Calculated properties

* Ba6AgAu5 (Immm): r2SCAN imaginary dielectric function ε_2 (interband only) at 0.5 eV 5.7, imaginary dielectric function ε_2 (interband only) at 0.75 eV 2.2, imaginary dielectric function ε_2 (interband only) at 1 eV 3.9, imaginary dielectric function ε_2 (interband only) at 1.25 eV 5.2, imaginary dielectric function ε_2 (interband only) at 1.5 eV 6.6, imaginary dielectric function ε_2 (interband only) at 2 eV 5.6
* Rh4Cu2B3 (Amm2): r2SCAN Rh 4d electron count per atom (filled states) 8.2, band center ε_4d − E_F of occupied Rh states -3.38 eV, Cu 3d electron count per atom (filled states) 9.8, band center ε_3d − E_F of occupied Cu states -2.65 eV, B 2p electron count per atom (filled states) 2.3, band center ε_2p − E_F of occupied B states -4.65 eV
* BaIr2Zn3 (Cmcm), iridium-193 Mössbauer spectra: r2SCAN Ir isomer shift relative to Ir metal -0.01 mm/s
* La8MgGa2 (Immm): r2SCAN unscreened Drude ħω_p 2.42 eV, lowest unscreened intraband plasma energy over electric-field directions 2.34 eV, lowest plasmon excitation energy 10.62 eV, −ε′/ε″ (633 nm) 0.48, solar-weighted absorptance of an optically thick sample 33 %, luminous transmittance of a 10 nm thick film 20 %
* WRh6Sb (P4/mmm): r2SCAN abs. cross section per particle volume (small sphere in water, 400–700 nm) 7.1 μm²/μm³, abs. cross section per particle volume (small sphere in water, 700–1350 nm) 1.8 μm²/μm³
* Zr4Sn2CN (P-3m1): r2SCAN imaginary dielectric function ε_2 (interband only) at 0.5 eV 49, imaginary dielectric function ε_2 (interband only) at 0.75 eV 34, imaginary dielectric function ε_2 (interband only) at 1 eV 30, imaginary dielectric function ε_2 (interband only) at 1.25 eV 21, imaginary dielectric function ε_2 (interband only) at 1.5 eV 16, imaginary dielectric function ε_2 (interband only) at 2 eV 15
* Rb2Sn2SbAs (P3m1): r2SCAN+rVV10 average electron effective mass 0.23 m_e
* B2 YbMg: r2SCAN enthalpy of formation -0.10 eV atom⁻¹
* La2RhAuZn (P21/m): r2SCAN abs. cross section per particle volume (small sphere in water, 400–700 nm) 17 μm²/μm³, abs. cross section per particle volume (small sphere in water, 700–1350 nm) 6.1 μm²/μm³
* TlMnSeF2 (P4/mmm): r2SCAN CIELAB lightness L* 68, redness (a*) -4, CIELAB b* -14, C* 15
* α-calcium tetrahydroborate (Fddd): r2SCAN shifted to the HSE06 gap direct-transition absorption onset at α = 1 × 10⁴ cm⁻¹ 6.86 eV, calculated E_onset − E_g 0.57 eV, direct-transition absorption onset at α = 10 × 10⁴ cm⁻¹ 7.21 eV, direct absorption coefficient at 589 nm 0.00 per μm, maximum theoretical PV efficiency for a 0.5-micrometer-thick absorber (direct absorption only) 0.0 %
* EuZn2P2 (P-3m1): r2SCAN nearest-neighbour bond length d(Zn–P) 2.44 Å, nearest-neighbour bond length d(Eu–P) 2.99 Å